First-principles data

compound & system & functional & remark & result \\
\hline
a-Si3N4 with 4.3 NH2/nm² and 4.3 NH/nm² & reaction N-H* + AsH3 → N-AsH2* + H2, 1.16 nm² supercell & rev-vdW-DF2//r²SCAN+rVV10 & r2SCAN+rVV10 missed its lab check on barriers; its edge-sharing tetrahedra may be unusually reactive; one patch of a glass that a learned potential made; the saddle covers only part of the step; the slab has a lower form & ETS − EIS, with the adsorbed state as initial state (IS) 2.17 eV; ETS relative to the separated reactants 1.85 eV \\
amorphous SiO2 dried to 1.4 free OH per nm², with strained Si atoms exposed & reaction Si2H6 → SiH2(SiH3)* + H* (opening one of the surface's Si-O bonds), 1.45 nm² supercell & rev-vdW-DF2//r²SCAN+rVV10 & r2SCAN+rVV10 missed its lab check on barriers; a lower, reacted state exists; one patch of a glass that a learned potential made; the slab has a lower form & ETS − EIS, with the adsorbed state as initial state (IS) 0.40 eV \\
bare Mo(110) surface & reaction C4H11OSi* + H2 → SiMe3(OMe) + H* at a full inhibitor layer of methoxytrimethylsilane (bound by SiMe3(OMe) → SiC4H11O* + ½ H2; 2.6 per nm²), 1.54 nm² supercell & r²SCAN+rVV10 & this method missed its lab check on layers' densities and losses; a barrierless path may exist; a higher saddle may lie on the way; a lower path may exist; the adsorbed molecule has a nearly broken bond; the saddle covers only part of the step & ETS − EIS, with the adsorbed state as initial state (IS) 0.57 eV \\
hydrogen-passivated Ge(100)-2×1 surface with one hydrogen atom on each dimer atom & etch step (*Ge)2(*GeH)GeF + HF(g) + NH3(g) → (*Ge)(*GeH)GeF2 + *GeH + NH3(g) (HF breaking the Ge-Ge back bond, with NH3 as the proton's relay), 1.28 nm² surface cell & r²SCAN+rVV10 & this method missed its lab check on barriers; a higher saddle may lie on the way; the saddle covers only a later part of the step & E(TS) − E(adsorbed reactants) 1.48 eV; TS energy relative to isolated reactants 0.22 eV \\
MgF2(110) surface & ligand transfer F* + HCl → Cl* + HF, which hands Cl to a top Mg atom (originally bonded to 5 F), 1.58 nm² surface cell & RPBE//r²SCAN+rVV10 & r2SCAN+rVV10 missed its lab check on barriers; no saddle was found; the ligand ends on another atom & forward activation barrier starting from the adsorbed reactant 0.85 eV \\
bare Ir(111) surface & reaction SiMe3(NMe2) → C5H14NSi* + H* (by C-H scission; SiMe3(NMe2) = (dimethylamino)trimethylsilane), 1.02 nm² supercell & RPBE//r²SCAN+rVV10 & r2SCAN+rVV10 missed its lab check on barriers & ETS − EIS, with the adsorbed state as initial state (IS) 0.74 eV; ETS relative to the separated reactants 1.41 eV \\
GaN(0001), with three F for every four top Ga atoms & etch step *GaF + HF(g) → *GaF-F + H (on 1 N) (HF splitting its H-F bond), four-coordinate nitrogen site, initial bond distances to gallium 1.95, 1.95, 1.95 and 1.97 Å, 1.05 nm² cell & HSE06-D3(BJ)//r²SCAN+rVV10 & not checked against measurements; a higher saddle may lie on the way; a lower path may exist; the polar slab has an unscreened field; the saddle covers only a later part of the step & forward activation barrier starting from the adsorbed reactant 1.39 eV; transition state energy with respect to the separated reactants 0.36 eV \\
dimer-reconstructed Si(100)-(2×1) surface with each dimer atom capped by one Cl & etch step (*Ge)2(*SiCl)SiCl → the surface without it + SiCl2(g) (SiCl2 leaving, with its neighbour's Cl; Ge in place of two of the site's Si neighbours), 1.18 nm² surface cell & RPBE//r²SCAN+rVV10 & r2SCAN+rVV10 missed its lab check on barriers; for the first to leave a perfect terrace; the saddle may be that of another motion & E_act 4.01 eV; reverse reaction barrier with an intermediate as the initial state 1.04 eV; highest overall barrier between any state and a later state, with the desorption step counted 4.01 eV \\
W(110) clean surface & reaction SiMe3* → SiMe2* + Me* (further dissociation; following SiMe3(NMe2) → SiMe3* + NMe2*; the grafted Si is bonded to three W of the surface), 1.13 nm² surface cell & RPBE//r²SCAN+rVV10 & not checked against measurements & E_act 0.49 eV; ΔE‡_rev 0.37 eV \\
a-HfO2 slab with 6.7 surface OH per nm² & reaction O-H* + SiMe3(NMe2) → O-SiMe3* + HNMe2 (SiMe3(NMe2) = (dimethylamino)trimethylsilane), 1.19 nm² supercell & rev-vdW-DF2//r²SCAN+rVV10 & r2SCAN+rVV10 missed its lab check on barriers; one patch of a glass that a learned potential made & ETS − EIS, with the adsorbed state as initial state (IS) 0.59 eV; ETS relative to the separated reactants -0.29 eV \\
TiN(100) (clean surface) & reaction [C3H7O]* + Ru(EtCp)2 → EtCp* + [C3H7O]Ru(EtCp) (Ru(EtCp)2 = bis(ethylcyclopentadienyl)ruthenium) at a full inhibitor layer of isopropanol (bound by iPrOH → C3H7O* + ½ H2; 5.0 per nm²), 1.78 nm² supercell & optB88-vdW//r²SCAN+rVV10 & not checked against measurements; from a constrained structure, not a true saddle; its electronic state is in doubt & ETS − EIS, with the adsorbed state as initial state (IS) 8.93 eV \\
strained Si0.5Ge0.5(001)-(2×1):Cl, lattice-matched in plane to Si (strain −2.0%) & reaction H2(g) + Cl* → H* + HCl(g) (exchange with a surface group; the two bonds swap partners) at a surface Si atom, 2.36 nm² surface cell & rev-vdW-DF2//r²SCAN+rVV10 & not checked against measurements; one random arrangement of the alloy & surface reaction barrier from the adsorbed reactant, E_act 1.90 eV; ETS relative to separated reactants 1.86 eV; reverse barrier height with respect to the products in their adsorbed state 1.28 eV \\
AlN(000-1) with adsorbed H & reaction Al(CH3)3(g) + H* → Al(CH3)2* + CH4(g) (exchange with a surface group; the molecule's C atom bonds to the surface group's H atom, and the rest of the molecule stays on the surface) at a surface N atom, 75% H coverage of the top-layer atoms, lateral cell area 1.00 nm² & HSE06-D3(BJ)//r²SCAN+rVV10 & not checked against measurements & surface reaction barrier from the adsorbed reactant, E_act 1.42 eV; ETS relative to separated reactants -1.05 eV; reverse barrier height with respect to the products in their adsorbed state 1.04 eV \\
bare Cu(111) & reaction C4H4N* + H2 → pyrrole + H* at a full inhibitor layer of pyrrole (bound by pyrrole → C4H4N* + ½ H2; 4.0 per nm²), 1.48 nm² cell & rev-vdW-DF2//r²SCAN+rVV10 & r2SCAN+rVV10 missed its lab check on layers' densities and losses & ETS − EIS, with the adsorbed state as initial state (IS) 0.88 eV; ETS relative to the separated reactants 0.81 eV; ΔE_rxn (separated reactants → adsorbed products) -0.64 eV; reaction energy from the separated reactants to the separated products 0.19 eV; energy of the separated products relative to the separated reactants, with surface annealing 0.02 eV; by-product desorption energy 0.82 eV \\
Cu2O(100) with a bridging OH density of 5.6 nm⁻², as a model of the native oxide on Cu & reaction O-H* + MoCl5 → O-MoCl4* + HCl, 1.43 nm² supercell & HSE06-D3(BJ)//r²SCAN+rVV10 & r2SCAN+rVV10 missed its lab check on barriers; a lower path may exist; an electron probably moves on adsorption; includes a rearrangement of the surface; its electronic state is in doubt & ETS − EIS, with the adsorbed state as initial state (IS) 0.59 eV \\
hydroxylated α-Al2O3(0001), with 15.3 bridging OH per nm² & reaction O-H* + O-Hf(NEtMe)3* → (O)2Hf(NEtMe)2* + HNEtMe (later ligand exchange; following O-H* + Hf(NEtMe)4 → O-Hf(NEtMe)3* + HNEtMe; the grafted Hf is bonded to one O and two OH of the surface), 1.37 nm² cell & ωB97M-V//r²SCAN+rVV10 & r2SCAN+rVV10 missed its lab check on barriers & E_act 0.09 eV; reverse barrier height with respect to the products in their adsorbed state 0.31 eV; energetic span δE, max(Ej − Ei) with state j after state i, desorption included 1.08 eV \\
hydroxylated wurtzite ZnO(0001), OH_br density = 5.6 nm⁻² (br = bridging) & reaction O-H* + ZnEt2 → O-ZnEt* + C2H6 (first ligand exchange), 1.08 nm² surface cell & HSE06-D3(BJ)//r²SCAN+rVV10 & r2SCAN+rVV10 missed its lab check on barriers; a barrierless path may exist; a higher saddle may lie on the way; the polar slab has an unscreened field & reaction barrier starting from an intermediate, E_act 1.21 eV; ETS relative to separated reactants -0.92 eV; reverse barrier height with respect to the products in their adsorbed state 0.98 eV \\
hydroxylated monoclinic ZrO2(-111) with 4.5 bridging OH nm⁻² & reaction SiMe3(NMe2) → SiMe3* + NMe2* (SiMe3(NMe2) = (dimethylamino)trimethylsilane), 1.33 nm² supercell & HSE06-D3(BJ)//r²SCAN+rVV10 & r2SCAN+rVV10 missed its lab check on barriers; includes a rearrangement of the surface; the saddle may be that of another motion & ETS − EIS, with the adsorbed state as initial state (IS) 1.31 eV \\
H-covered 4H-SiC(0001) with bilayer steps, apart from the reacting sites & reaction GeH4(g) → GeH3* + H* (dissociative adsorption; GeH3 goes to the C atom and H to the Si atom) at an atom of a step's edge and a top atom bonded to it (bare C and bare Si), 2.62 nm² surface cell & ωB97M-V//r²SCAN+rVV10 & r2SCAN+rVV10 missed its lab check on barriers & surface reaction barrier from the adsorbed reactant, E_act 0.31 eV; ETS relative to separated reactants -0.19 eV; ΔE‡_rev 2.43 eV \\
otherwise clean 2×1 Si0.75Ge0.25(001) & reaction H* + H* → H2(g) (recombinative desorption) at neighbouring atoms of two dimers in one row (Si-H and Si-H), 2.41 nm² surface cell & r²SCAN+rVV10 & this method missed its lab check on barriers; one random arrangement of the alloy & E_act 2.01 eV; reverse barrier height with respect to the products in their adsorbed state 0.27 eV \\